Co₂Al₅ (P6₃/mmc), arsenic incorporated on the cobalt sublattice (As_Co) (12-fold site), 1 out of 8; AM05; density of states N(E) averaged over approximately E_F ± 0.4 eV 0.318 states/eV per atom
Mo₂CoAl₉ (P1), neutral aluminum vacancy (V_Al) (site 2 of 5), simulation box of 36 atoms; SCAN+rVV10; density of states N(E) averaged over approximately E_F ± 0.4 eV 0.485 states/eV per atom
Ta₄Ga₂C (Pbam); GAM; density of states N(E) averaged over approximately E_F ± 0.4 eV 0.443 states/eV per atom
Mg₆ZnGa (C2/m), neutral interstitial carbon (Cᵢ), simulation box of 32 atoms; SCAN+rVV10; density of states N(E) averaged over approximately E_F ± 0.4 eV 0.366 states/eV per atom
BaSrMg4 (F-43m), neutral Ba vacancy, 24-atom cell; GGA-PBEsol; density of states N(E) averaged over approximately E_F ± 0.4 eV 0.834 states/eV per atom
Pd₅Sn (R32), neutral tin vacancy (V_Sn), simulation box of 24 atoms; HSE; density of states N(E) averaged over approximately E_F ± 0.4 eV 0.650 states/eV per atom
YScInAl (P4mm), cadmium incorporated on the indium sublattice (Cd_In), 1 out of 8; HSE; density of states N(E) averaged over approximately E_F ± 0.4 eV 0.436 states/eV per atom
Ti₄As₃ (I4̄3d), vanadium incorporated on the titanium sublattice, 1 out of 16; HISS (remark: doubtful: the cell isn't fully relaxed); density of states N(E) averaged over approximately E_F ± 0.4 eV 0.512 states/eV per atom
Ba₂GaSn₆ (Fm3̄m), germanium incorporated on the gallium sublattice (Ge_Ga), 1 out of 4; LDA (VWN); density of states N(E) averaged over approximately E_F ± 0.4 eV 0.522 states/eV per atom
Hf₆PtSn (Pm3̄), copper incorporated on the platinum sublattice (Cu_Pt), 1 out of 4; GGA-PBEsol; density of states N(E) averaged over approximately E_F ± 0.4 eV 0.907 states/eV per atom
Ni₂Sn (P6₃/mmc); GGA-PBEsol; density of states N(E) averaged over approximately E_F ± 0.4 eV 0.596 states/eV per atom
W₂Cr₂CN₃ (P6̄m2), molybdenum incorporated on the tungsten sublattice (Mo_W), with 5.56% molybdenum; GGA-PBEsol; density of states N(E) averaged over approximately E_F ± 0.4 eV 0.542 states/eV per atom